DFT results

Pca2_1 ZrO2 with 12.5 cat.% Al clustered on adjacent cation sites and compensating V_O on 3.12% of O sites, stress-free, Zr28Al4O62 cell, single domain, axis 1 the long one and 3 along the polarization as counted from fluorite / DFT (PBEsol) (remark: not checked against measurements) / d33,f of a substrate-clamped film along the c axis -7.21 pm/V
polar Pca2₁ Hf0.5Zr0.5O2 with cation-site fractions of 12.5% La and 6.25% Mo, stress-free, one quasi-random Hf13Zr13La4Mo2O64 cell, single domain, axis 1 the long one and 3 along the polarization as counted from fluorite / hybrid DFT (HSE06) (remark: not checked against measurements; the polar phase is strongly distorted) / d33,f of a substrate-clamped film along the c axis -10.15 pm/V